compound & symmetry & functional & remark & magnetic moment per atom [μB per atom] \\
\hline
ZnCrF$_4$ & Cmmm & r2SCAN+U & the magnetic order is undecided & 0.67 \\
LiCu$_3$Ni$_2$Ge$_2$S$_8$ & P2 & DFT (r2SCAN) & - & 0.00 \\
TcCo$_3$ & P6$_3$/mmc & DFT (r2SCAN) & - & 0.00 \\
LiMoCo$_2$B$_8$ & Amm2 & DFT (r2SCAN) & - & 0.00 \\
BaCuO$_2$ & I4$_1$/amd & r2SCAN+U & - & 0.00 \\
La4AsO2 & I4/mmm & r2SCAN+rVV10 & the magnetic order is undecided & 0.09 \\
Gd2UHfO8 & Pmm2 & DFT (r2SCAN) & - & 0.00 \\
InSnSiSb & Pm & r2SCAN+rVV10 & - & 0.00 \\
InAl3As4 & P-43m & DFT (r2SCAN) & - & 0.00 \\
Zn$_3$VO$_5$ & C2 & r2SCAN+U & the magnetic order is undecided & 0.11 \\
InScRb$_2$F$_6$ & Fm$\bar{3}$m & DFT (r2SCAN) & - & 0.00 \\
Sr$_2$ReO$_4$ & I4/m & hybrid DFT (HSE06) & - & 0.00 \\
CoGaNbS$_5$ & P$\bar{3}$m1 & r2SCAN+rVV10 & the magnetic order is undecided & 0.09 \\
Y$_2$BiSe & P6$_3$/mmc & DFT (r2SCAN) & - & 0.00 \\
BiPtRh$_2$O$_6$ & Cmmm & DFT (r2SCAN) & - & 0.00 \\
Ca3ZnCoO6 & R-3c & r2SCAN+U & - & 0.00 \\